At the PBEsol level, substitutional Sc on the Zr site in Hf₃ZrBi₂P₂ [P3m1] (sublattice concentration 1/4) shows a substitution energy E_sub of -0.08 eV.

According to r2SCAN, substitutional F on the O site (site 6 of 7) in PbZr₃O₇ [P2₁/m] (sublattice concentration 1/28) has a net spin magnetization integrated over the cell of 1 Bohr magnetons and a largest atomic spin magnetic moment of 0.099 Bohr magnetons.

At the BEEF-vdW level, Fe₂Co₅RuGa₈ [I4/mmm] (remark: doubtful: it includes the strain energy of another functional's geometry) shows a formation enthalpy of -0.19 eV/atom.

At the r2SCAN+D3(BJ)-ATM+SOC level, a neutral W vacancy (next to 3 C and 3 N) in TiWCN [P3] (36-atom cell, from the pure elements) (remark: doubtful: it includes the strain energy of another functional's geometry) shows a formation enthalpy of 6.20 eV.

At the LAK level, the (001) facet of HfFe₄Ge₆ [I-42m] (13.0-Å-thick slab) (remark: doubtful: so small a gap may close between the k-points) shows a calculated band gap Eg of 0.08 eV.

According to BEEF-vdW, a neutral Sb-on-Bi antisite in K2Ca2SbBi [P4mm] (24-atom cell, from the pure elements) (remark: doubtful: it includes the strain energy of another functional's geometry) has a formation enthalpy of -0.35 eV.

At the TPSS level, Ca4GeTe5 [I4] shows a cell volume per atom of 31.6 A^3/atom.

According to PBEsol+DMFT, TiMn₄Sn [F-43m] has a largest screened d-shell local moment in the paramagnetic phase of 0.867 Bohr magnetons and a maximum equal-time d-shell moment of 2.171 Bohr magnetons.